First-principles data

Formula  Case  Method  Remark  Result
a parallel bilayer of CdI2-type ZnCl2 on HfS2 in AbC CaB stacking  sites lettered from the bottom, anions in capitals, strained to a common lattice  HSE06-D3(BJ) on r²SCAN+rVV10 geometries  not checked against measurements  electrostatic potential offset between vacuum plateaus (top minus bottom) 65.0 mV
SnSSe (S-Sn-Se from the bottom) on PtSe2 bilayer with the PtSe2 layer on AbC and the SnSSe layer on BcA sites  sites labeled bottom to top, uppercase for anions and lowercase for cations, strained to the same lattice parameter  HSE06-D3(BJ) on r²SCAN+rVV10 geometries  not checked against measurements  electrostatic potential offset between vacuum plateaus (top minus bottom) 304.1 mV
bilayer of SnSSe (S-Sn-Se from the bottom) in AbC AcB stacking  stacking listed bottom to top, anions in uppercase  optB86b-vdW  not checked against measurements  electrostatic potential offset between vacuum plateaus (top minus bottom) 578.9 mV; interlayer shear frequency ω_S in the rigid-layer model 17.5 1/cm; layer-breathing phonon frequency with the layers treated as rigid 29.3 1/cm
bilayer of GaSe-type GaInTe2 (Te-Ga-In-Te from the bottom) midway between AbbA BccB and AbbA CaaC stacking  stacking listed bottom to top, anions in uppercase  optB86b-vdW  not checked against measurements  electrostatic potential offset between vacuum plateaus (top minus bottom) -184.6 mV
antiparallel bilayer of GaSe-type InS on ZrSe2 in AbC CbbC stacking  sites labeled bottom to top, uppercase for anions and lowercase for cations, strained to the same lattice parameter  rev-vdW-DF2  not checked against measurements  electrostatic potential offset between vacuum plateaus (top minus bottom) 88.8 mV
bilayer of GaSe-type GaInS2 (S-Ga-In-S from the bottom) on SnSe2 midway between AbC AccA and AbC BaaB stacking  sites labeled bottom to top, uppercase for anions and lowercase for cations, strained to the same lattice parameter  optB86b-vdW  not checked against measurements  electrostatic potential offset between vacuum plateaus (top minus bottom) -271.8 mV
parallel-stacked MgBr2 (top)/HfSe2 (bottom) bilayer in the AbC AbC configuration  sites labeled bottom to top, uppercase for anions and lowercase for cations, strained to the same lattice parameter  HSE06-D3(BJ) on r²SCAN+rVV10 geometries  not checked against measurements  electrostatic potential offset between vacuum plateaus (top minus bottom) 87.2 mV
PtSSe (S-Pt-Se from the bottom) on PtS2 bilayer with the PtS2 layer on AbC and the PtSSe layer on BcA sites  sites labeled bottom to top, uppercase for anions and lowercase for cations, strained to the same lattice parameter  HSE06-D3(BJ) on r²SCAN+rVV10 geometries  not checked against measurements  electrostatic potential offset between vacuum plateaus (top minus bottom) 757.1 mV
bilayer of GaSe-type Ga2SSe (S-Ga-Ga-Se from the bottom) in AbbA CbbC stacking  stacking listed bottom to top, anions in uppercase  HSE06-D3(BJ) on r²SCAN+rVV10 geometries  not checked against measurements  electrostatic potential offset between vacuum plateaus (top minus bottom) 425.3 mV
bilayer of H-MoSeTe (Te-Mo-Se from the bottom) on H-MoSeTe (Se-Mo-Te from the bottom) in AbA BcB stacking  stacking listed bottom to top, anions in uppercase  HSE06-D3(BJ) on r²SCAN+rVV10 geometries  not checked against measurements  electrostatic potential offset between vacuum plateaus (top minus bottom) -29.4 mV
vertically stacked bilayer of HfSSe over HfS2 (HfSSe ordered S-Hf-Se from below) at the midway point between AbC AbC and AbC BcA stacking  sites labeled bottom to top, uppercase for anions and lowercase for cations, strained to the same lattice parameter  optB86b-vdW  not checked against measurements  electrostatic potential offset between vacuum plateaus (top minus bottom) 4.8 mV
two-layer GaSe in parallel orientation (lower layer AbbA, upper layer BccB)  P = 1 GPa along the layer normal, ABC notation starting at the bottom, uppercase for anion sites  HSE06-D3(BJ) on r²SCAN+rVV10 geometries  not checked against measurements  electrostatic potential offset between vacuum plateaus (top minus bottom) -23.2 mV
parallel bilayer of GaSe-type GaTe in AbbA BccB stacking  stacking listed bottom to top, anions in uppercase  optB86b-vdW  not checked against measurements  electrostatic potential offset between vacuum plateaus (top minus bottom) -50.3 mV; interlayer shear frequency ω_S in the rigid-layer model 13.0 1/cm; layer-breathing phonon frequency with the layers treated as rigid 21.7 1/cm; change in average atomic-site electrostatic potential from the bottom layer to the top layer -52.0 mV